## Na2Be3S4 (space group P-6m2), +2.4% biaxial strain in the (0001) plane, other dimensions held
PBE results
average electron effective mass: 0.61 m_0

## Ta3VO10 (space group Amm2), biaxially strained by +1.6% in the (001) plane
r2SCAN+rVV10 results
remark: doubtful
average electron effective mass: 1.47 m_0

## ZnGa6SiN8 (space group P-42m), shear strain of +3.6% between the [110] and [001] directions
GLLB-SC results
average electron effective mass: 0.21 m_0

## TiO2-B
PBE results
average electron effective mass: 2.01 m_0
measured: TiO2 (anatase, I41/amd): electron mass 1 m_e (smallest effective mass, slightly oxygen-deficient)

## TaNbO5 (space group Pm), +1% uniaxial strain along [001]
LDA results
remark: doubtful
average electron effective mass: 0.66 m_0

## Ca3ZnF8 (space group Cmmm), biaxially strained by -1.2% in the (100) plane
PBE+U results
average electron effective mass: 0.60 m_0

## Ba3ZrTi2O9 (space group Pmm2)
rev-vdW-DF2 results
average electron effective mass: 0.70 m_0

## Pb2HfZrO6 (space group R3m), biaxially strained by +2.4% in the (11-20) plane
PBE results
average electron effective mass: 0.39 m_0